DFT results

We ran r2SCAN-D4/SMD//B3LYP-D4 on the reaction in which peracetic acid oxidizes the Ge–Si bond of the SiGe model cluster Ge(GeH3)2(OH)–SiH3 in water (with 3 extra water molecules treated explicitly, 1 mol L⁻¹ etchant, oxidation via a multistep mechanism) (remark: this method missed its lab check; the vibrations don't confirm a saddle; ωB97M-V's barriers for Ge and SiGe are far above those from measured etch rates) and found that its Gibbs energy barrier at 25 °C (largest rise from the reactants or any minimum reached first) is 68.7 kJ/mol and its log10 of the Eyring rate per bond in s⁻¹ (25 °C, 1 mol/L of etchant) is 0.8.
When the reaction C2H5* → CH3* + CH2* on Si-terminated tetragonal MoSi2(112) is calculated with optB88-vdW//rev-vdW-DF2 (remark: the same calculation in rev-vdW-DF2 missed its lab check), the activation barrier from the adsorbed reactant is 2.56 eV.
We ran DFT (r2SCAN) on B on Mg's site next to B on Mg's site in MgO [Fm-3m] (in its lowest form at each charge) (remark: not checked against measurements) and found that its relaxation volume (charge -1, Fermi level at the valence band top) is 10.5 Å³ and its relaxation volume (charge -1, Fermi level at the conduction band bottom) is 0.7 Å³.
When the non-polar Pbcn phase of HfO2 with 6.25% of the cations replaced by Si (epitaxially strained to the (001) plane of the polar phase at -1% biaxial strain, in its own lowest-energy orientation, single Hf30Si2O64 SQS) is calculated with DFT (PBEsol) (remark: not checked against measurements), the shortest edge of the pseudocubic cell is 4.938 Å, the middle edge of the pseudocubic cell is 5.212 Å and the longest edge of the pseudocubic cell is 5.564 Å.
When the reaction Si-O + H2O → Si-OH + H-O of one molecule with one Si-O bond in amorphous SiO2 of ordinary density, built by bond switching (at one 1.62 Å bond picked as typical, with the attacked Si bonded to 4 O, and the leaving O to 2 Si at an angle of 157° to the bond) is calculated with r2SCAN on r2SCAN+rVV10 geometries (remark: not checked against measurements; the glass is a bond-switching model), the energy of the molecule beside the bond before it reacts (relative to the free gas and the empty glass) is -0.21 eV.
We ran DFT (r2SCAN) on a substitutional Ca impurity at the Al site complexed with a substitutional C impurity at the O site (Ca_Al–C_O) in alpha-aluminum(III) oxide (charge +1, C1 symmetry, local vibrational mode: the highest of 2) (remark: its lab check passed, but had no case like this) and found that its harmonic wavenumber is 965 cm-1, its harmonic wavenumber (80-site cell, one k-point) is 974 cm-1 and its harmonic wavenumber (¹³C in place of ¹²C at the defect's C) is 940 cm-1.
When gaseous SeF4 (name: selenium tetrafluoride) is calculated with binary-encounter-Bethe (BEB) theory on Hartree-Fock orbitals with an ωB97M-V threshold (remark: not checked against measurements), the electron-impact ionization rate coefficient (Maxwellian electrons, kT = 2 eV) is 1.4e-17 m³/s, the electron-impact ionization rate coefficient (Maxwellian electrons, kT = 3 eV) is 2.2e-16 m³/s, the electron-impact ionization rate coefficient (Maxwellian electrons, kT = 5 eV) is 2.6e-15 m³/s and the electron-impact ionization rate coefficient (Maxwellian electrons, kT = 10 eV) is 2.3e-14 m³/s.
We ran r2SCAN with spin–orbit coupling on WC-type niobium(III) nitride (relaxed using the r2SCAN functional) and found that its product ρλ of resistivity and mean free path (constant mean free path, along a) is 84.3 ×10⁻¹⁶ Ω m², its product ρλ of resistivity and mean free path (constant mean free path, along c) is 121 ×10⁻¹⁶ Ω m² and its product ρλ of resistivity and mean free path (constant mean free path, from the conductivity's mean over directions) is 93.8 ×10⁻¹⁶ Ω m².